First-principles data

Sn3Si2C3 (Amm2) (at 6 GPa) was studied in DFT-PBE, where its unit cell dimension a equals 3.320 Å, its b-axis lattice constant equals 6.130 Å, its lattice parameter c equals 13.42 Å, its mass per unit volume equals 5.453 g/cm^3, its average nearest-neighbor distance equals 1.973 Å and its d_min(Si–first shell) equals 2.100 Å. Within DFT-PBE, ZrHfN2 (P-6m2, #187) (+1.5% (0001) biaxial strain) is found to have a unit cell dimension a of 3.220 Å, a lattice parameter c of 16.32 Å, a mass per unit volume of 10.12 g/cm^3, an average nearest-neighbor distance of 2.297 Å, a d_min(Zr–first shell) of 2.304 Å and a longest Zr–neighbour distance in the first coordination sphere of 2.321 Å. bismuth sodium titanate (C2/m, #12) (-2% (100) biaxial strain) was studied in DFT (r2SCAN), where its unit cell dimension a equals 10.95 Å, its b-axis lattice constant equals 5.315 Å, its lattice parameter c equals 5.512 Å, its mass per unit volume equals 4.712 g/cm^3, its average nearest-neighbor distance equals 1.930 Å and its d_min(Bi–first shell) equals 2.293 Å. In the lab, unstrained Na0.5Bi0.5TiO3 (alloy, rhombohedral perovskite, R3c) shows a density of 6.01 g/cm³ (ceramic, X-ray density, powder XRD Rietveld). Within DFT (r2SCAN), Al2Ga3N5 (R3m, #160) is found to have a unit cell dimension a of 3.147 Å, a lattice parameter c of 38.56 Å, a mass per unit volume of 5.018 g/cm^3 and an average nearest-neighbor distance of 1.915 Å. Ni2La3BaO8 (Amm2, #38) was studied in PBE+U, where its unit cell dimension a equals 5.517 Å, its b-axis lattice constant equals 5.483 Å and its lattice parameter c equals 12.84 Å. AlGaSe3 (C2/m, #12) (+1% (001) biaxial strain) was studied in DFT-PBE, where its unit cell dimension a equals 16.61 Å, its b-axis lattice constant equals 3.896 Å, its lattice parameter c equals 7.438 Å, its mass per unit volume equals 4.725 g/cm^3, its average nearest-neighbor distance equals 2.479 Å and its d_min(Al–first shell) equals 2.548 Å. Within DFT (r2SCAN), Ni7CoGe4Si4 (Pm, #6) (+2% (010) biaxial strain) is found to have a unit cell dimension a of 5.285 Å, a b-axis lattice constant of 3.264 Å, a lattice parameter c of 11.70 Å, a mass per unit volume of 7.181 g/cm^3, an average nearest-neighbor distance of 2.299 Å and a d_min(Si–first shell) of 2.252 Å. Within DFT (LDA), AlInSc3N5 (R3m, #160) is found to have a unit cell dimension a of 3.120 Å, a lattice parameter c of 37.72 Å, a mass per unit volume of 5.432 g/cm^3, an average nearest-neighbor distance of 2.178 Å, a d_min(N–first shell) of 2.117 Å and a longest N–neighbour distance in the first coordination sphere of 2.265 Å.